PBEsol gives BaMgS₂O₈ [R3̄] (-1.2% (101̄0) biaxial strain) a calculated minimum direct band gap of 6.230 eV.
PBEsol gives Zr₃MoN₄ [Pmm2] a DOS near E_F (about ±0.2 eV) of 0.430 states/eV per atom, a polycrystalline shear modulus in the Voigt-Reuss-Hill approximation of 155.2 GPa, a Hill-averaged Young's modulus of 394.2 GPa, a Voigt-Reuss-Hill Poisson ratio ν_VRH of 0.270, a polycrystalline P-wave velocity of 7.898 km s⁻¹ and an isotropic aggregate V_S of 4.436 km s⁻¹.
r2SCAN gives SrCa₃Cu [Pm3̄m] (remark: doubtful) a DOS near E_F (about ±0.2 eV) of 1.083 states/eV per atom.
LDA gives Ag₆InSb [P6̄m2] (remark: doubtful: it includes the strain energy of another functional's geometry) an enthalpy of formation of 0.02 eV per atom.
r2SCAN+rVV10 gives PbSnSSe [R3m] (under uniaxial strain of +1.6% in the [11̄00] direction) an E_strain of 0.228 meV per atom and an axial stress under uniaxial loading (tensile positive) of 0.387 GPa.
HSE06 gives AgIn₃As₂S₂ [P4̄m2] (at a pressure of 1.5 GPa) (remark: without LO-TO splitting) a highest Γ-point phonon frequency of 300 cm-1.
LDA gives BaMnSnSb [Cmcm] (remark: doubtful: it includes the strain energy of another functional's geometry) an enthalpy of formation of -0.22 eV per atom.
ωB97X predicts that RbCdCl₃ [P6₃/mmc] (+1.5% (101̄0) biaxial strain) has a calculated minimum direct band gap of 9.599 eV.
HSE06 gives BeSnSb2 [I-42d] a calculated minimum direct band gap of 0.831 eV.
HSE06+D3(BJ) gives POFCl₂ [P2₁/c] (at a pressure of 2 GPa) a lowest ω_opt(Γ) (< 0 if imaginary) of 30.75 cm-1.
HSE06 gives NaSbSe₂ [R3̄m] a cell parameter a of 4.111 angstrom, a unit-cell parameter c of 21.16 angstrom, a theoretical density of 4.869 g cm⁻³, a mean distance to the closest neighbouring atom of 2.919 angstrom, a minimum distance from Na to its nearest neighbors of 3.038 angstrom and a largest Na–ligand distance in the first coordination shell of 3.038 angstrom. In the lab, NaSbSe2 (β, NaCl type, high-temperature modification, Fm-3m) shows a density of 4.73 g/cm³ (X-ray density).
SevenNet-0 (machine-learned potential) predicts that Na3HF2 [Immm] (-0.8% uniaxial strain along [001]) has an E_strain of 0.153 meV per atom and an axial stress under uniaxial loading (tensile positive) of -0.465 GPa.
SG4 predicts that CsLiSnBr₄Cl₂ [C2] (-2% (001) biaxial strain) has a calculated E_g of 2.28 eV.
AM05 predicts that Ca2HfOS3 [Immm] has a hole effective mass m_h* harmonically averaged over directions of 0.508 m_0.
PBEsol+D3(BJ) predicts that spinel Ge₃N₄ (under uniaxial strain of -1.5% in the [111] direction) has an average volume per atom of 9.7 Å3/atom.
TM gives ZrMo₂B₂ [I4/mmm] (at the lattice parameters of ZrV₂B₂) a DOS near E_F (about ±0.2 eV) of 0.283 states/eV per atom.
PBEsol gives YScCO [P6₃mc] a hole effective mass m_h* harmonically averaged over directions of 1.060 m_0, a polycrystalline shear modulus in the Voigt-Reuss-Hill approximation of 65.03 GPa, a Hill-averaged Young's modulus of 169.3 GPa, a C11 of 231.1 GPa and a C12 of 91.45 GPa.
PBEsol predicts that Ag₄Cu [I4/mmm] has an enthalpy of formation of 0.04 eV per atom.
r2SCAN gives BaFe2C2 [I4/mmm] an average volume per atom of 13.8 Å3/atom.
r2SCAN gives SrCaSn₂TeS₃ [Pm] an enthalpy of formation of -1.29 eV per atom.
r2SCAN predicts that MoSi2-type Zr₂Pd (shear strain of +4.5% between the [110] and [001] directions) has a lowest ω_opt(Γ) (< 0 if imaginary) of 104.6 cm-1.
LDA gives HfPtZn2 [F-43m] a lowest ω_opt(Γ) (< 0 if imaginary) of 114.5 cm-1.
PBEsol+SOC predicts that GaAlAsSb [Pmc2₁] (remark: doubtful: the gap is so narrow that the bands may be crossed or inverted) has a calculated minimum direct band gap of 0.030 eV.
LDA gives LaAg₂Al₂ [I4/mmm] (remark: without LO-TO splitting) a highest Γ-point phonon frequency of 351 cm-1.